First-principles data

## LiLu₂NbO₆ [R3, rhombohedral], on the lattice of LiSc2NbO6
r2SCAN results
lowest optical phonon at the zone centre (negative if imaginary): 120.6 cm⁻¹
mean electronic relative permittivity: 4.228
long-wavelength refractive index (mean over directions): 2.056
birefringence (extraordinary less ordinary index): -0.044

## LaAgTe [P4/nmm, tetragonal], -1.5% uniaxial strain along [100]
r2SCAN results
lowest optical phonon at the zone centre (negative if imaginary): 35.01 cm⁻¹

## SrCdBiF [P4/nmm], -2% uniaxial strain along [110]
r2SCAN results
lowest optical phonon at the zone centre (negative if imaginary): 42.53 cm⁻¹

## CaZrHf₂O₇ [C2, monoclinic], +2% biaxial strain in the (001) plane
HSE06 results
lowest optical phonon at the zone centre (negative if imaginary): 68.15 cm⁻¹

## HgTlAs3O6 [R3]
HSE06 results
lowest optical phonon at the zone centre (negative if imaginary): 41.49 cm⁻¹

## CuBiZrS₄ [Imma, orthorhombic], at 2 GPa
r2SCAN results
lowest optical phonon at the zone centre (negative if imaginary): 39.56 cm⁻¹

## wurtzite ZnO [P63mc], +4.5% shear strain between [1-100] and [11-20]
r2SCAN results
lowest optical phonon at the zone centre (negative if imaginary): 89.43 cm⁻¹

## O [P4₂/mnm, tetragonal], at 4.5 GPa
rVV10 results
remark: doubtful: two programs disagree under rVV10
lowest optical phonon at the zone centre (negative if imaginary): 72.79 cm⁻¹